Simulation summary

With TASK, we obtain for In_Hf point defect close to the interface of amorphous HfO₂ on amorphous In₃GaZn₂O₈ (6-coordinated site (all O) in amorphous In₃GaZn₂O₈, 0.0 Å away from interface 1) (remark: one site in one model; a metastable level in HSE06; the glass itself may hold the carrier; involves a charge at which the stack's own anions bond to each other; the same calculation in HSE06 missed its lab check) a transition level above valence band of amorphous In3GaZn2O8 (+1/0) of 0.42 eV.